First-principles data

At the r²SCAN on HSE06 geometries level, Ti on Mg's site next to a vacancy of O in MgO (Fm-3m) (charge 0, spin 1, about C4v symmetry, nucleus: Mg with 5 O at 2.09 to 2.12 Å, 2.9 Å from the atom with the most spin, mean of 4 alike) (remark: the isotropic part lacks core polarization) shows an isotropic hyperfine constant a(²⁵Mg) of -2.37 MHz and an anisotropic ²⁵Mg hyperfine coupling constant b (A∥ = a + 2b) of -0.55 MHz.
At the one-shot HSE06 on r²SCAN+rVV10 orbitals and geometries level, the 6-cation-layer unsupported (101) slab of anatase TiO2 (space group I41/amd) (p(2×1), clean surfaces, 2 substitutional Ga at Ti sites with 1 O vacancy per 39 Å² cell, dopants in the surface cation layer) (remark: not checked against measurements) shows a solution energy (taking up β-Ga2O3 and giving off rutile TiO2) of 0.629 eV per Ga.
At the HSE level, interstitial Mo in Ga7AlAs8 (F-43m) (an ordered alloy) (remark: a lower state may be missing; this method missed its lab check on levels) shows a ZPL position for hole capture by a center of charge 0 of 0.85 eV.
According to r²SCAN, an In atom (bonded to 5 O; 3.77 Å from the defect) at an O vacancy with one H 2.3 Å away (charge -1; as H on metal; the missing O was bonded to 3 In; the metals nearest to the vacant site are In at 1.3 Å, In at 2.0 Å, In at 2.5 Å, In at 3.7 Å and In at 3.8 Å) in amorphous In-Ga oxide (In:Ga = 3:1) (remark: such values missed their lab check, which had only other elements; a learned potential made the glass; the structure isn't a minimum in HSE06; it may ionize in a larger cell; metals trap two of the electrons, and in HSE06 such forms are almost never as stable as charge +1) has a nuclear quadrupole interaction constant C_Q(¹¹⁵In) of 131 MHz and an asymmetry parameter of the nuclear quadrupole interaction of 0.38.
At the harmonic transition-state theory on RPBE//rev-vdW-DF2 level, the reaction Ru(CH2CHCHCH2)(CO)3* → Ru(CH2CHCHCH2)(CO)2* + CO* on Ru(0001) precovered with 10.1 O per nm² (1.59 nm² cell) (remark: the barrier may be too high, as the path starts above the reactants' lowest state; the saddle has no imaginary mode on a rigid slab; may be too fast, as any rise to the separated fragments isn't counted) shows a log10 of the reactive uptake coefficient at 300 °C, excluding site blocking by the layer of -20.9.
According to r²SCAN ΔSCF, an O atom (neighbours Ga at 1.88 Å (which has 3 O), Zn at 1.89 Å (4 O), In at 2.12 Å (5 O); 3.48 Å from the defect) at an O vacancy holding one H (charge -1; as H on metal; the missing O was bonded to 1 In and 2 Ga; nearest metals Ga at 1.7 Å, Ga at 2.1 Å, Ga at 2.5 Å, In at 3.2 Å and In at 3.4 Å) in amorphous 1:2:1 indium-gallium-zinc oxide (remark: not checked against measurements; a learned potential made the glass; metals trap two of the electrons, and in HSE06 such forms are almost never as stable as charge +1; includes a lasting rearrangement of the glass; without the cell's charged background, about 0.2 eV higher per unit of positive charge) has an O 1s chemical shift in binding energy, referenced to the average of all O sites in the defect-free film of -0.94 eV.
According to PBEsol at r²SCAN's lattice, B on Ga's site next to interstitial N in wurtzite GaN (P63mc) (charge +2, Cs symmetry) has a ⟨d(N–N)⟩ over 2 N neighbors of the defect N of 1.393 Å and an average B–N bond length over 3 bonds to the defect B of 1.464 Å.
At the r²SCAN level, polar orthorhombic (Pca21) Hf0.5Zr0.5O2 with Ba on 3.12% of the cation sites and W on 3.12% of the cation sites (stress-free, one quasi-random Hf15Zr15BaWO64 cell, single domain, axis 1 the long one and 3 along the polarization as counted from fluorite) (remark: not checked against measurements) shows an elastic stiffness constant C44 of 85 GPa, an elastic stiffness constant C55 of 71 GPa and an elastic stiffness constant C66 of 113 GPa.
At the r²SCAN+rVV10 level, HCl-exposed a-HfO2 (initially 6.7 OH/nm²), HCl uptake 1.7 nm⁻² (1.20 nm² surface cell) (remark: a rebuilt layer, which a real surface needn't reach; from a provisional projection; one patch of a glass that a learned potential made) shows an average H–O ICOHP of added H bonded to 1 O of -9.02 eV and a ⟨ICOBI⟩(H–O), added H, CN_O = 1 of 0.75.
At the HSE06 on r²SCAN geometries level, an O atom (bonded to 1 Ga and 2 Zn; 3.14 Å from the defect) at an O vacancy (charge +2; the missing O was bonded to 1 Ga and 3 Zn; nearest metals Zn at 2.0 Å, Zn at 2.4 Å, Zn at 2.6 Å, Ga at 2.6 Å and Zn at 3.0 Å) in amorphous Ga-Zn-O with Ga:Zn = 1:5 (remark: such values missed their lab check; a learned potential made the glass) shows a C_Q(¹⁷O) of -2.75 MHz.
At the r²SCAN with semicore states level, an O atom (bonded to 2 In and 1 Ga at 1.83 to 2.15 Å) in amorphous In-Ga-Zn oxide (In:Ga:Zn = 2:3:1) (defect-free, quenched sample 6) (remark: such values missed their lab check; a learned potential made the glass) shows a C_Q(¹⁷O) of 5.55 MHz.
At the optB88-vdW//rev-vdW-DF2 level, the formation of Al(CH3)2* and H* from AlH(CH3)2* on the Al/Ir-terminated IrAl(110) slab with Al preadsorbed at an areal density of 3.9 nm⁻² (surface cell area 1.02 nm²) (remark: the same calculation in rev-vdW-DF2 missed its lab check on clean surfaces' barriers; it may split as it lands; no saddle was found on the path) shows an Ea along the proposed path (from the adsorbed reactant) of 0.30 eV.
At the HSE06 on r²SCAN geometries level, an H atom (neighbours Zn at 1.80 Å (which has 3 O), In at 1.92 Å (4 O), Zn at 2.15 Å (4 O); nearest O at 2.60 and 2.73 Å) at an O vacancy holding one H (charge -1; as H on metal; the missing O was bonded to 2 In and 2 Zn; nearest metals Zn at 1.8 Å, In at 1.8 Å, Zn at 2.3 Å, In at 2.3 Å and Zn at 3.3 Å) in amorphous In-Zn-O with In:Zn = 2:1 (remark: such values missed their lab check, which had only other elements; a learned potential made the glass; the structure isn't a minimum in HSE06; it may ionize in a larger cell; metals trap two of the electrons, and in HSE06 such forms are almost never as stable as charge +1) shows a ²H C_Q of 0.051 MHz and an asymmetry parameter of the nuclear quadrupole interaction of 0.44.
According to r²SCAN+rVV10 with HSE06 band edges, a Co interstitial (Co_i) in triclinic Ge4Se3S (P-1) (alloy with ordered site occupancies) (remark: a lower state may be missing; a further charge may be stable) has a lowest stable defect charge state of -1 e.
According to transition-state theory on r²SCAN+rVV10, a single B adatom on Al(110) (remark: this method missed its lab check on barriers; the prefactor is assumed, and may be tenfold off) has a site-to-site jump frequency per path along the easiest direction at 25 °C of 11 s⁻¹, a site-to-site jump frequency per path along the easiest direction at 100 °C of 2900 s⁻¹, a site-to-site jump frequency per path along the easiest direction at 250 °C of 1.6e+06 s⁻¹ and a site-to-site jump frequency per path along the easiest direction at 400 °C of 5.5e+07 s⁻¹.
According to r²SCAN+rVV10 on rev-vdW-DF2 geometries, an ordered monolayer of the phosphonic acid C6H7O3P (R-PO(OH)2 → RPO3H* + ½ H2, R = phenyl) on bare Ta(110) substrate (2-molecule cell, 3.72 molecules/nm²) (remark: not checked against measurements; a ring has leant over, and binds through its carbons) has a ΔE_rxn per molecule (vs uncoated surface + gas, negative if favourable) of -4.51 eV.
According to RPBE//rev-vdW-DF2, the reaction MoCp(CO)2(NO)* → Mo(CO)2(NO)* + (Cp)* on Mo(110) precovered with 9.1 CO per nm² (surface cell area 1.75 nm²) (remark: a lower path may have been missed; any barrier to entering the layer is left out; only an estimate, as no saddle converged) has a transition-state energy referenced to the vapour-phase reactant of 2.43 eV.
At the transition-state theory with Eckart tunneling on ωB97M-V//ωB97X-D3(BJ) level, the gas-phase protolysis TiCpCl2F + HF → TiCpClF2 + HCl (remark: this method missed its lab check on rates) shows a log10 of the fraction of collisions leading to reaction at 100 °C (high-pressure limit) of -8.3, a log10 of the fraction of collisions leading to reaction at 200 °C (high-pressure limit) of -7.5, a log10 of the fraction of collisions leading to reaction at 300 °C (high-pressure limit) of -7.0 and a log10 of the fraction of collisions leading to reaction at 400 °C (high-pressure limit) of -6.6.
At the rev-vdW-DF2 level, atomic hydrogen incorporated interstitially just below the Al-terminated (100) facet of NiAl (H areal density 1.5 nm⁻², energetically preferred site between 2.15 and 4.3 Å deep) shows a maximum relaxation distance of any host atom of 0.28 Å and a host strain energy E_strain of 0.15 eV.
According to r²SCAN+rVV10, the etch step (*Si)2SiCl2 + HCl(g) → (*Si)SiCl3 + *SiH (HCl breaking the Si-Si back bond; once the site has reacted with 1 HCl) on Cl-covered Si0.5Ge0.5(100) surface (2×1, 1 Cl on each dimer atom) (reactant geometry at Si: r(Si–Cl) = 2.06, 2.07 Å and r(Si–Si) = 2.36, 2.38 Å, scissile bond 2.38 Å, A_cell = 1.22 nm²) (remark: not checked against measurements; includes the strain of a crowded layer; one random arrangement of the alloy; other bonds change too) has an energy of reaction (infinitely separated reactants to product) of 0.75 eV.
According to r²SCAN+rVV10, a bilayer of α-In2Se3-type Al2Te3 (fourfold side down) in AbBcA BaAcB stacking (site order: bottom to top, uppercase = anion) (remark: rough, as the gap is nearly or fully closed) has an interlayer distance between facing atomic planes of 3.570 Å, a rigid-layer shear mode frequency of 11.1 cm⁻¹ and a rigid-layer compressional mode frequency of 20.3 cm⁻¹.
At the r²SCAN ΔSCF on r²SCAN+rVV10 geometries level, a Cl atom (in Cl3Si; bonded to Si; Cl-Si 2.21 Å) of the adsorbed product of the step N-H* + SiCl4 → N-SiCl3* + HCl on AlN(10-10) with 1 ML of NH2 on Al and 1 ML of H on N (1 ML = one per top-layer atom of that element) (surface concentration Γ = 1.08 nm⁻²) (remark: not checked against measurements; the product may have lower forms) shows a Cl 2p3/2 binding energy shift relative to Cl bonded to Si in gas-phase SiCl4 of -4.61 eV, a Cl 2p3/2 BE shift, initial-state part (reference: Cl bonded to Si in gas-phase SiCl4) of -3.36 eV and a Cl 2p3/2 core-level shift minus its initial-state part, relative to Cl bonded to Si in gas-phase SiCl4 of -1.25 eV.
At the HSE level, interstitial H in amorphous In-Al oxide (In:Al = 2:1) (remark: a learned potential made the glass; not checked against measurements; leaves out levels buried in the valence band; some of its traps are shallow in r2SCAN, and may ionise in a larger cell) shows a site standard deviation of the occupied KS defect level for hydroxyl plus two trapped electrons at charge -1 of 0.43 eV.
At the r²SCAN level, interstitially incorporated Ir in amorphous Ta3N5 (q = +1, mean over supercells) (remark: not checked against measurements; a learned potential made the glass; a lower path may be missing; an electronic state is unsure) shows an effective migration barrier over 10 Å, measured from the lowest site of 2.57 eV.
According to r²SCAN, polar orthorhombic ZrO2 (Pca2₁) with N on 3.12% of anion sites, charge-compensated by vacancies on 1.56% of O sites (constrained to polar-phase (111) (ε_biaxial = -2%), own most stable orientation, Zr32O61N2 per cell) (remark: not checked against measurements) has a relative energy (polar Pca2_1 film = 0) of 0.0 meV per formula unit.
According to GGA-PBEsol, a defect pair of O incorporated on the Se sublattice and P incorporated on the Se sublattice (O_Se–P_Se) in 2H-tungsten(IV) selenide (2H polytype, at the measured lattice, charge 0, C1 symmetry, local vibrational mode: the 2nd highest of 7) has a harmonic frequency ω of 490 cm⁻¹.
According to r²SCAN on HSE06 geometries, a defect pair of C incorporated on the Al sublattice and Ca incorporated on the Al sublattice (C_Al–Ca_Al) in α-aluminum(III) oxide (charge +1, spin 1/2, about C1 symmetry, nucleus: O with 3 Al at 1.78 to 1.94 Å, 2.2 Å from the atom with the most spin) (remark: a lower, rearranged state exists; in a test radical the isotropic part was over 25% off the all-electron value) has an a_iso(¹⁷O) of -74.0 MHz and a uniaxial hyperfine constant b of the oxygen-17 nucleus (A∥ = a + 2b) of -42.3 MHz.
At the GGA-PBEsol level, the band of the C-C stretch of CH3 bonded to C (the 3rd highest in wavenumber of 3 such; 2 modes per cell) at the reacting site after the step N-H* + Mo(NtBu)2(NMe2)2 → N-Mo(NtBu)2(NMe2)* + HNMe2 on NH2/NH-terminated β-Si3N4(0001) (6.0 NH2 nm⁻², 6.0 NH nm⁻²) (cell area 1.5 nm²) (remark: such values missed their lab check in r2SCAN+rVV10; the product may have lower forms) shows a harmonic vibrational frequency (intensity-weighted average) of 803 cm⁻¹.
According to r²SCAN ΔSCF, Ca on Zr's site next to interstitial F in monoclinic ZrO2 (P21/c) (charge -3, atom: F with 2 Zr at 2.23 to 2.24 Å, 7 O at 2.38 to 2.75 Å and 1 Ca at 2.47 Å, part of the defect) (remark: such values missed their lab check, which had only other elements) has a F 1s core-level binding energy shift relative to substitutional F on the O site in charge state +1 of -2.31 eV, an initial-state contribution to the F 1s core-level shift relative to substitutional F on the O site in charge state +1 of -2.18 eV and a final-state contribution to the F 1s core-level shift relative to F on the O site in charge state +1 of -0.13 eV.
At the r²SCAN molecular dynamics level, the recoil ejection of O from the surface of bare bixbyite In2O3(111) (kick 25° from the outward normal at a random open azimuth to the O atom, which has 3 O-In bonds to the surface and is outermost, 1.78 nm² cell at 0 K, one trajectory after a recoil of 7.03 eV) shows a height of the O atom above its initial position at 7.05 fs of 0.57 Å, a height of the O atom above its initial position at 14.23 fs of 1.04 Å, a height of the O atom above its initial position at 25.15 fs of 1.56 Å, a height of the O atom above its initial position at 38.99 fs of 2.05 Å and a height of the O atom above its initial position at 58.45 fs of 2.54 Å.
At the HSE level, a Si vacancy near the interface of Si4O5N2 on Si(001) (5.1 Å into the Si from interface 1, at a site bonded to 4 Si, Fermi level at the VBM of Si, against Si) (remark: one site in one model; not checked against measurements) shows a ΔHf (q = -1) of 3.66 eV and a ΔHf (q = -2) of 4.91 eV.
At the rev-vdW-DF2 level, a bilayer of α-In2Se3-type Ga2Te3 (fourfold side up) on α-In2Se3-type Ga2Te3 (fourfold side down) sliding from AbBcA BcAaB to AbBcA CaBbC stacking (site order: bottom to top, uppercase = anion) (remark: not checked against measurements; rough, as the gap is nearly or fully closed; a layer's own planes slip at some shifts, so it may keep its form only by symmetry; sensitive to the choice of valence shells) shows an interlayer binding energy (in AbBcA BcAaB stacking) of 20.99 meV/Å².